Calculated properties

- CdGaSbS (Pca2₁, no. 29): r2SCAN+rVV10 atomic volume 26.6 Å3/atom
- YTiSbO6 (P312): DFT-r2SCAN formation energy -2.84 eV atom⁻¹
- Ca2NiO3Cl (P4/nmm): r2SCAN+U+rVV10 modulus of rigidity (G) 48 GPa, E 118 GPa
- Y₂ReC₂ (Pnma, no. 62): DFT-r2SCAN modulus of rigidity (G) 77 GPa, E 193 GPa
- SrTmF₅ (C2/c, no. 15): DFT-r2SCAN (remark: 4f moments left out) magnetization M 0.00 μ_B/atom
- DySbTe₃ (P2/m, no. 10): DFT-HSE06 (remark: 4f levels left out) calculated E_g 0.90 eV
- FeCo₄Ni₄ (I4/mmm, no. 139): DFT-r2SCAN atomic volume 10.8 Å3/atom
- MgGa₂Te₄ (I4̄, no. 82): derived from HSE06, and from the study of doping limits (r2SCAN, against HSE06's band edges) separation of the n-type and p-type Fermi-level pinning energies 0.91 eV
- PbTiO₃ (Amm2, no. 38): DFT-r2SCAN formation energy -2.53 eV atom⁻¹; vs experimental value: PbTiO3 (P4mm): formation enthalpy = -1195 kJ/mol (298 K)
- Sr₃Ga₂O₆ (I4/mmm, no. 139), neutral Sr vacancy defect (Vac_Sr), Sr-rich conditions: DFT-r2SCAN formation energy 7.90 eV
- KDySe₂ (R3̄m, no. 166): DFT-HSE06 (remark: 4f levels left out) calculated direct gap E_g^dir 3.58 eV
- PrHI₂ (R3m, no. 160): DFT-HSE06 (remark: 4f levels left out) calculated direct gap E_g^dir 4.02 eV, calculated electronic band gap E_g with SOC included 3.62 eV